[PBEsol] HfSi (F-43m): formation energy per atom = 0.60 eV atom⁻¹ [measured: HfSi (Pnma): formation enthalpy -142 kJ/mol (298 K)]
[r2SCAN] Cd₃HgSTe₃ (P3m1): formation energy per atom = -0.50 eV atom⁻¹
[LDA] CdMgO₂ (Pmmn) (remark: doubtful: it includes the strain energy of another functional's geometry): formation energy per atom = -2.08 eV atom⁻¹
[PBEsol] AgBr₆CaLiPb (R3): formation energy per atom = -1.36 eV atom⁻¹
[r2SCAN] CsK3Au2As2 (Pm): formation energy per atom = -0.61 eV atom⁻¹
[r2SCAN] Pt2Ni2CuRu3 (Fmmm): formation energy per atom = 0.14 eV atom⁻¹
[PBEsol] ZrAgIn (F-43m): formation energy per atom = -0.13 eV atom⁻¹
[r2SCAN] Cu₅Pt₂Rh (I4/mmm): formation energy per atom = -0.08 eV atom⁻¹
[r2SCAN+SOC] AgHf₄N₂S (P6̄m2): formation energy per atom = -1.30 eV atom⁻¹
[r2SCAN+rVV10] TiPt5P (P4/mmm): formation energy per atom = -0.73 eV atom⁻¹
[LAK] Nb4GeC2Sb (P-6m2) (remark: doubtful: it includes the strain energy of another functional's geometry): formation energy per atom = -0.48 eV atom⁻¹
[HSE06] BaIr (R3̄m): formation energy per atom = -0.20 eV atom⁻¹
[HSE06] AlAuI₄ (I4̄): formation energy per atom = -0.65 eV atom⁻¹
[vdW-DF3-opt1] Ga₃In₂S₂ (R3̄m) (remark: doubtful: it includes the strain energy of another functional's geometry): formation energy per atom = -0.11 eV atom⁻¹
[PBEsol] CdPbSTe (R3m): formation energy per atom = -0.37 eV atom⁻¹
[vdW-DF3-opt2] Ag₂Cs₂KRbSb₂ (Pm): formation energy per atom = -0.41 eV atom⁻¹